Calculated properties

Q: What does HSE06-D3(BJ)//r2SCAN+rVV10 give for the reaction Si-H* + Ru(chd)(CO)3 → Si-Ru(CO)3(chd·H)* (Ru(chd)(CO)3 = tricarbonyl(1,3-cyclohexadiene)ruthenium) on H-terminated Si(100)-(2×1), one H per surface dimer atom (1.18 nm² of surface per supercell) (remark: r2SCAN+rVV10 missed its lab check on barriers; the saddle may be that of another motion)?
A: The activation barrier from the adsorbed state is 1.20 eV and the saddle-point energy relative to the isolated reactants is 0.60 eV.

Task: estimate the rev-vdW-DF2//r2SCAN+rVV10 result for the reaction C3H9Si* + H2 → C3H10Si + H* at a full inhibitor layer of (diethylamino)trimethylsilane (bound by SiMe3(NEt2) + H* → SiC3H9* + C4H11N; 0.7 per nm²) on methylated a-SiO2 slab modeling SiOCH, bearing 2.8 Si-CH3 groups and 1.4 OH groups per nm² (1.45 nm² of surface per supercell) (remark: r2SCAN+rVV10 missed its lab check on layers' densities and losses; one patch of a glass that a learned potential made; the slab may have a lower form).
Answer: activation barrier from the adsorbed state 2.57 eV, saddle-point energy relative to the isolated reactants 2.49 eV, energy change of reaction from isolated reactants to adsorbed products 0.88 eV, energy of the separated products relative to the separated reactants 1.32 eV and E_des of the gaseous product 0.44 eV